Simulation summary

With HSE06 ΔSCF on r²SCAN+rVV10 geometries, we obtain for a C atom (in C4H12NSi; bonded to 3 H and C; one of 3 alike) of the adsorbed product of the step O-H* + SiH2(NHtBu)2 → O-SiH2(NHtBu)* + tBuNH2 on a-SiO$_2$ (4.1 OH/nm²) (adsorbed at an areal density of 0.69/nm²) (remark: not checked against measurements; one small patch, and a learned potential made the glass; the surface is metastable, as it has a lower form; the product may have lower forms) a core-level C 1s binding-energy shift (relative to C bonded to 3 H and C in gaseous SiH2(NHtBu)2) of -0.17 eV.